First-principles data

CaTb3MgSi3 (space group P-31m); DFT-r2SCAN (remark: 4f moments left out); maximum local moment m_max: 0.07 μ_B; magnetisation μ0M: 0.05 T; Fermi-level spin polarization magnitude: 18 %; magnetic energy difference ΔE = E_other − EFM (lowest-energy other order): 20 meV per magnetic atom
EuP2N4 (space group I-4); DFT-PBE; density ρ: 4.93 g/cc; energy above the convex hull of competing phases: -153 meV per atom; cohesive energy: 5.02 eV atom⁻¹
Li2Mn2O5 (space group C2); r²SCAN+U; cell volume per atom: 9 Å^3/atom
MnGeTe2 (space group R-3m); r²SCAN+rVV10; net magnetic moment μ: 0.0 μ_B/atom
Sr2CrOsO6 (space group Fm-3m); DFT-r2SCAN; cell volume per atom: 12 Å^3/atom
LaNiAsO6 (space group P312); DFT-r2SCAN; cell volume per atom: 12 Å^3/atom
Na2FeBO4 (space group Pc); r²SCAN+U; density ρ: 3.30 g/cc; energy above the convex hull of competing phases: 69 meV per atom
CdAl2GeN4 (space group Pmn21); AFQMC on the volume (against r²SCAN); relative AFQMC correction to the equilibrium volume: 0.5 %